Simulation summary

We ran r2SCAN on Ru2BaP2 (I4/mmm) (face: (0 0 1)) and found that its mean surface energy of the equilibrium shape is 1.22 J/m², its share of the equilibrium shape on its main form of face is 32 %, its flatness of the equilibrium shape is 1.84, its elongation of the equilibrium shape is 1, its sphericity of the equilibrium shape is 0.89 and its formation energy of a 5 nm particle is -0.878 eV per atom.

When Na3AsTe3 (P2_13) is calculated with r²SCAN+rVV10, the mean surface energy of the equilibrium shape is 0.34 J/m², the share of the equilibrium shape on its main form of face is 41 %, the flatness of the equilibrium shape is 1, the elongation of the equilibrium shape is 1, the sphericity of the equilibrium shape is 0.95 and the formation energy of a 5 nm particle is -0.640 eV per atom.

We ran r²SCAN+rVV10 on Ga2Li5C12 (P-3m1) and found that its mean surface energy of the equilibrium shape is 0.50 J/m², its share of the equilibrium shape on its main form of face is 84 %, its flatness of the equilibrium shape is 9.76, its elongation of the equilibrium shape is 1 and its sphericity of the equilibrium shape is 0.44.

When AlMgCsS3 (C222_1) is calculated with r²SCAN+rVV10, the mean surface energy of the equilibrium shape is 0.23 J/m², the share of the equilibrium shape on its main form of face is 66 %, the flatness of the equilibrium shape is 1.11, the elongation of the equilibrium shape is 3.06, the sphericity of the equilibrium shape is 0.75 and the formation energy of a 5 nm particle is -1.394 eV per atom.

When V3LiO4 (Pm-3m) is calculated with r2SCAN, the mean surface energy of the equilibrium shape is 1.26 J/m², the flatness of the equilibrium shape is 1, the elongation of the equilibrium shape is 1 and the formation energy of a 5 nm particle is -2.284 eV per atom.

When Hf2Sc2Ba5O11F2 (I4/mmm) is calculated with r2SCAN, the mean surface energy of the equilibrium shape is 0.62 J/m², the share of the equilibrium shape on its main form of face is 61 %, the flatness of the equilibrium shape is 3.31, the elongation of the equilibrium shape is 1, the sphericity of the equilibrium shape is 0.72 and the formation energy of a 5 nm particle is -3.558 eV per atom.

We ran r²SCAN+rVV10 on Bi10Ti6La2K (Fmmm) and found that its mean surface energy of the equilibrium shape is 0.49 J/m², its share of the equilibrium shape on its main form of face is 60 %, its flatness of the equilibrium shape is 3.22, its elongation of the equilibrium shape is 1.03, its sphericity of the equilibrium shape is 0.74 and its formation energy of a 5 nm particle is -0.397 eV per atom.

When IrAlO4 (Cmmm) is calculated with r2SCAN, the mean surface energy of the equilibrium shape is 1.45 J/m², the share of the equilibrium shape on its main form of face is 42 %, the flatness of the equilibrium shape is 1.88, the elongation of the equilibrium shape is 1.01 and the formation energy of a 5 nm particle is -1.711 eV per atom.

We ran r2SCAN on RuNaO3 (P-31c) and found that its mean surface energy of the equilibrium shape is 0.56 J/m², its share of the equilibrium shape on its main form of face is 49 %, its flatness of the equilibrium shape is 2.29, its elongation of the equilibrium shape is 1, its sphericity of the equilibrium shape is 0.82 and its formation energy of a 5 nm particle is -1.340 eV per atom.

We ran r2SCAN on sanbornite (BaSi2O5) and found that its mean surface energy of the equilibrium shape is 0.90 J/m², its share of the equilibrium shape on its main form of face is 51 %, its flatness of the equilibrium shape is 1.99, its elongation of the equilibrium shape is 1.13, its sphericity of the equilibrium shape is 0.82 and its formation energy of a 5 nm particle is -3.052 eV per atom.

When HfLu2K2O6 (C2/m) is calculated with r2SCAN, the mean surface energy of the equilibrium shape is 0.68 J/m², the share of the equilibrium shape on its main form of face is 40 %, the flatness of the equilibrium shape is 1.79, the elongation of the equilibrium shape is 1.05, the sphericity of the equilibrium shape is 0.81 and the formation energy of a 5 nm particle is -3.127 eV per atom.

When RaNiO3 (P63/mmc) is calculated with r²SCAN+U, the mean surface energy of the equilibrium shape is 0.87 J/m², the share of the equilibrium shape on its main form of face is 68 %, the flatness of the equilibrium shape is 1, the elongation of the equilibrium shape is 2.53, the sphericity of the equilibrium shape is 0.84 and the formation energy of a 5 nm particle is -1.707 eV per atom.

When Zr2CN (I4_1/amd) is calculated with r2SCAN, the mean surface energy of the equilibrium shape is 1.66 J/m², the flatness of the equilibrium shape is 1, the elongation of the equilibrium shape is 1.01, the sphericity of the equilibrium shape is 0.81 and the formation energy of a 5 nm particle is -1.342 eV per atom.

We ran r²SCAN+rVV10 on Li2ZnSiSe4 (I-42m) (face: (0 0 1)) (remark: with most of the surface rearranged) and found that its mean surface energy of the equilibrium shape is 0.58 J/m², its share of the equilibrium shape on its main form of face is 38 %, its flatness of the equilibrium shape is 1, its elongation of the equilibrium shape is 1.03, its sphericity of the equilibrium shape is 0.97 and its formation energy of a 5 nm particle is -0.852 eV per atom.

We ran r2SCAN on Ta2O5 (C2/m) and found that its mean surface energy of the equilibrium shape is 0.85 J/m², its share of the equilibrium shape on its main form of face is 31 %, its flatness of the equilibrium shape is 1, its elongation of the equilibrium shape is 1.53, its sphericity of the equilibrium shape is 0.87 and its formation energy of a 5 nm particle is -2.976 eV per atom.

We ran r2SCAN on monoclinic BiSrO3 and found that its mean surface energy of the equilibrium shape is 0.71 J/m², its share of the equilibrium shape on its main form of face is 31 %, its flatness of the equilibrium shape is 1.02, its elongation of the equilibrium shape is 1.03 and its formation energy of a 5 nm particle is -1.905 eV per atom.

We ran r²SCAN+rVV10 on Hf6Ge7Se7 (I4/mmm) and found that its mean surface energy of the equilibrium shape is 0.71 J/m², its share of the equilibrium shape on its main form of face is 56 %, its flatness of the equilibrium shape is 2.97, its elongation of the equilibrium shape is 1, its sphericity of the equilibrium shape is 0.76 and its formation energy of a 5 nm particle is -0.827 eV per atom.

When La4RbAs2Te3 (R-3m) is calculated with r2SCAN, the mean surface energy of the equilibrium shape is 0.44 J/m², the share of the equilibrium shape on its main form of face is 83 %, the flatness of the equilibrium shape is 1.28, the elongation of the equilibrium shape is 1, the sphericity of the equilibrium shape is 0.83 and the formation energy of a 5 nm particle is -1.676 eV per atom.

When Ag14Te (P4/nmm) is calculated with r²SCAN+rVV10, the mean surface energy of the equilibrium shape is 0.76 J/m², the share of the equilibrium shape on its main form of face is 51 %, the flatness of the equilibrium shape is 2.46, the elongation of the equilibrium shape is 1, the sphericity of the equilibrium shape is 0.81 and the formation energy of a 5 nm particle is 0.117 eV per atom.

We ran r2SCAN on TlZr3C2 (P6_3/mmc) and found that its mean surface energy of the equilibrium shape is 1.89 J/m², its share of the equilibrium shape on its main form of face is 34 %, its flatness of the equilibrium shape is 1.04, its elongation of the equilibrium shape is 1, its sphericity of the equilibrium shape is 0.91 and its formation energy of a 5 nm particle is -0.607 eV per atom.

When LaTlGe2O6 (C2/c) is calculated with r2SCAN (remark: with most of the surface rearranged), the mean surface energy of the equilibrium shape is 0.54 J/m², the share of the equilibrium shape on its main form of face is 55 %, the flatness of the equilibrium shape is 1.51, the elongation of the equilibrium shape is 1.08, the sphericity of the equilibrium shape is 0.86 and the formation energy of a 5 nm particle is -2.099 eV per atom.

When AuRuHf2 (P4/nmm) is calculated with r2SCAN, the mean surface energy of the equilibrium shape is 1.77 J/m², the share of the equilibrium shape on its main form of face is 21 %, the flatness of the equilibrium shape is 1.13, the elongation of the equilibrium shape is 1, the sphericity of the equilibrium shape is 0.94 and the formation energy of a 5 nm particle is -0.343 eV per atom.

We ran r2SCAN on Bi2Sb3As3O12 (P-1) and found that its mean surface energy of the equilibrium shape is 0.17 J/m², its share of the equilibrium shape on its main form of face is 42 % and its flatness of the equilibrium shape is 3.1.

When Cu2Hf4NaSi4As2Se2Cl (I4/mmm) is calculated with r²SCAN+rVV10, the mean surface energy of the equilibrium shape is 0.49 J/m², the share of the equilibrium shape on its main form of face is 75 %, the flatness of the equilibrium shape is 6.64, the elongation of the equilibrium shape is 1, the sphericity of the equilibrium shape is 0.55 and the formation energy of a 5 nm particle is -0.839 eV per atom.

When Al2Zn2Ir5NaAs (P4/nmm) is calculated with r2SCAN, the mean surface energy of the equilibrium shape is 0.62 J/m², the share of the equilibrium shape on its main form of face is 76 %, the flatness of the equilibrium shape is 6.3, the elongation of the equilibrium shape is 1, the sphericity of the equilibrium shape is 0.55 and the formation energy of a 5 nm particle is -0.463 eV per atom.

We ran r2SCAN on Nb12Ba4O19 (I4/mmm) and found that its mean surface energy of the equilibrium shape is 0.96 J/m², its share of the equilibrium shape on its main form of face is 53 %, its flatness of the equilibrium shape is 2.21, its elongation of the equilibrium shape is 1 and its formation energy of a 5 nm particle is -2.547 eV per atom.

When GdPSe (Pnma) is calculated with r2SCAN, the mean surface energy of the equilibrium shape is 0.52 J/m², the share of the equilibrium shape on its main form of face is 48 %, the flatness of the equilibrium shape is 2.15, the elongation of the equilibrium shape is 1.04, the sphericity of the equilibrium shape is 0.79 and the formation energy of a 5 nm particle is -1.495 eV per atom.

When Au21Ag2Ba4Cs2 (C2/m) is calculated with r²SCAN+rVV10, the mean surface energy of the equilibrium shape is 0.35 J/m², the share of the equilibrium shape on its main form of face is 70 %, the flatness of the equilibrium shape is 4.88, the elongation of the equilibrium shape is 1, the sphericity of the equilibrium shape is 0.63 and the formation energy of a 5 nm particle is -0.281 eV per atom.

We ran r2SCAN on Al4GaSc5ZnO16 (P2/m) and found that its mean surface energy of the equilibrium shape is 0.67 J/m², its share of the equilibrium shape on its main form of face is 65 %, its flatness of the equilibrium shape is 3.29, its elongation of the equilibrium shape is 1.06, its sphericity of the equilibrium shape is 0.69 and its formation energy of a 5 nm particle is -3.232 eV per atom.

When V2CH2 (P-3m1) is calculated with r2SCAN, the mean surface energy of the equilibrium shape is 1.37 J/m², the share of the equilibrium shape on its main form of face is 67 %, the flatness of the equilibrium shape is 1.56, the elongation of the equilibrium shape is 1, the sphericity of the equilibrium shape is 0.82 and the formation energy of a 5 nm particle is -0.354 eV per atom.

When Cu4Ni20W4CsTe4 (P4/mmm) is calculated with r²SCAN+rVV10, the mean surface energy of the equilibrium shape is 0.69 J/m², the share of the equilibrium shape on its main form of face is 70 %, the flatness of the equilibrium shape is 4.64, the elongation of the equilibrium shape is 1, the sphericity of the equilibrium shape is 0.64 and the formation energy of a 5 nm particle is 0.035 eV per atom.

When Ti2HfO6 (I4_1/amd) is calculated with r²SCAN+rVV10, the mean surface energy of the equilibrium shape is 0.93 J/m², the share of the equilibrium shape on its main form of face is 92 %, the flatness of the equilibrium shape is 1, the elongation of the equilibrium shape is 1.41, the sphericity of the equilibrium shape is 0.85 and the formation energy of a 5 nm particle is -3.392 eV per atom.